RPBE on r2SCAN+rVV10 geometries gives a shorted capacitor of tetragonal (P4mm) PbZr0.5Ti0.5O3 (001) between O-ended RuO2(101) electrodes (11 cation planes thick, ending in (Zr,Ti)O2, ordered alloy, rutile RuO2 strained to fit the film, abrupt single-domain model) (remark: the same calculation in HSE06 missed its lab check; the electrode is strained by up to 5.5%; an electrode reconstructed; sensitive to spin) an electron barrier (interface that the polarization points away from) of 2.03 eV, an electron barrier (interface that the polarization points toward) of 0.95 eV, a hole barrier (interface that the polarization points away from) of 0.49 eV and a hole barrier (interface that the polarization points toward) of 1.58 eV. transition-state theory on HSE06-D3(BJ)//r2SCAN+rVV10 with a ωB97M-V cluster correction predicts that the reaction GeH3SiH3(g) → GeH2SiH3* + H* (dissociative adsorption) at two bonded surface atoms (bare Ge and bare Ge) on Ge(110) with H termination away from the reaction site (1.36 nm² cell) (remark: r2SCAN+rVV10 missed its lab check on barriers) has a log10 of the rate of crossing the barrier in s⁻¹ (from the gas at 1 Torr, per free site, 300 °C) of -1.6, a log10 of the rate of crossing the barrier in s⁻¹ (from the gas at 1 Torr, per free site, 400 °C) of -1.1, a log10 of the rate of crossing the barrier in s⁻¹ (from the gas at 1 Torr, per free site, 500 °C) of -0.7, a log10 of the rate constant of crossing the barrier in s⁻¹ (from the adsorbed state, 300 °C) of 5.1, a log10 of the rate constant of crossing the barrier in s⁻¹ (from the adsorbed state, 400 °C) of 6.1 and a log10 of the rate constant of crossing the barrier in s⁻¹ (from the adsorbed state, 500 °C) of 6.9. r2SCAN with half a core hole gives an O atom (neighbours In at 2.09 Å (which has 5 O), In at 2.11 Å (6 O), In at 2.18 Å (5 O)) in non-crystalline In–Ga–Zn oxide with [In]:[Ga]:[Zn] = 1:1:2 (defect-free, quenched sample 7, rearranged to a lower form, 1 eV broadening, energy scale calibrated to ZnO's measured peak) (remark: not checked against measurements; a learned potential made the glass) a peak cross-section of the O K-edge absorption (1st of 4 peaks) of 1.18 Mb, a peak cross-section of the O K-edge absorption (2nd of 4 peaks) of 0.90 Mb, a peak cross-section of the O K-edge absorption (3rd of 4 peaks) of 0.69 Mb and a peak cross-section of the O K-edge absorption (4th of 4 peaks) of 0.66 Mb. ωB97M-V//ωB97X-D3(BJ) predicts that the gas-phase dissociative ionization e⁻ + ScPhCl2 → ScPhCl⁺ + Cl + 2 e⁻ (remark: not checked against measurements) has a thermochemical threshold energy at 0 K of 11.38 eV. DFT-HSE06 gives copper interstitial close to the SiO2/Si3N4 interface (0.5 Å into the amorphous SiO2 from interface 2, bonded to 2 N + 2 O at charge +2, bonded to 1 N + 1 O + 2 Si at charge -1) (remark: one site in one model; a metastable level; its depth differs with its charge; this method missed its lab check; includes rebonding) a vertical level above valence band of amorphous Si3N4 (charge 0 to +1) of 0.76 eV, a relaxation energy after the vertical transition (charge 0 to +1) of 2.61 eV and a mass-weighted displacement ΔQ between the charge states (+1/0) of 36.0 amu^½ Å. r2SCAN+rVV10 predicts that single Y atom on suspended graphene with a hexavacancy (one C6 ring missing) whose 6 rim atoms are each saturated with one F (remark: this method missed its lab check; a lower state that displaces an atom of the sheet isn't counted) has a binding energy (at its deepest site, against the free atom, positive if bound) of 2.34 eV, an energy relative to bulk Y (at its deepest site) of 1.99 eV and an energy relative to an adatom on the pristine sheet (at its deepest site) of -0.59 eV. harmonic transition-state theory on rev-vdW-DF2 gives the reaction MoO2Br2* → MoOBr2* + O* on Si-terminated tetragonal MoSi2(112) precovered with 16.9 Si per nm² (1.24 nm² cell) (remark: this method missed its lab check on clean surfaces' barriers; the surface itself rearranges; the layer rearranges into a lower form than its reference; the layer has a lower arrangement that the search missed; the barrier may be too high, as the path starts above the reactants' lowest state; counts from the reactant's rearranged layer; the top may be too high, as its layer is in a higher form than the reactant's; may be too fast, as any rise to the separated fragments isn't counted) a log10 of the forward rate constant in s⁻¹ (200 °C) of 7.6, a log10 of the forward rate constant in s⁻¹ (300 °C) of 8.4 and a log10 of the forward rate constant in s⁻¹ (400 °C) of 9.0. one-shot HSE06 on r2SCAN+rVV10 orbitals and geometries gives an unsupported 6-cation-layer HfO2 (001) slab cleaved from the antipolar Pbca phase (indexed on a 10.0 × 5.2 × 5.0 Å cell, at +3% biaxial strain, bare) (remark: not checked against measurements; it may have no barrier to the lower form; only metastable) a surface energy (mean of both faces, relative to the equally strained crystal) of 1.53 J/m2 and an energy relative to the bulk monoclinic (P21/c) phase without strain of 585.6 meV per cation.